| Formula | Symmetry | Method | Shear modulus [GPa] | Modulus of elasticity in tension [GPa] |
|---|---|---|---|---|
| CaFe2Ge2 | C2/m | DFT-r2SCAN | 53.7 | 132 |
| CaFeOS | P63mc | DFT-r2SCAN | 32 | 85 |
| PbLuLi | F-43m, #216 | DFT-r2SCAN | 35.4 | 86 |
| Ba5O9H2 | P1, #1 | DFT-r2SCAN | 32 | 83 |
| Ag2BaAs2 | I4/mmm, #139 | DFT-r2SCAN | 27 | 71 |
| Cr2VB2 | Pmma, #51 | DFT-r2SCAN | 205 | 465 |
| Ta3B2As2 | P-6m2, #187 | DFT-PBE | 130.3 | 325 |
| Co2ScC2 | I4/mmm, #139 | DFT-r2SCAN | 100 | 268 |
| AuRuSc2 | Fm-3m, #225 | DFT-r2SCAN | 33 | 90 |
| Zn4NaSb3 | R-3m, #166 | DFT-r2SCAN | 16 | 43 |
| ZrSi2N4 | Imma, #74 | DFT-PBE | 136 | 342 |
| GaZnNd2 | Fm-3m, #225 | DFT-r2SCAN | 31 | 80 |
| NbTi2Li2F15 | I4/m, #87 | r2SCAN+rVV10 | 19.2 | 47.6 |
| Lu2Ag | I4/mmm | DFT-r2SCAN | 32 | 84 |
| Sc3HfGeSi7 | Pmm2 | DFT-r2SCAN | 77 | 183 |
| V3BC | Cmcm | DFT-r2SCAN | 137 | 347 |